DFT results

crystal; space group; system; theory; formation energy [eV]
Co₂HfSi₂; I4/mmm; neutral vacancy on the hafnium sublattice (VHf), pure-element reservoirs, 25-atom supercell; DFT-PBEsol; 4.18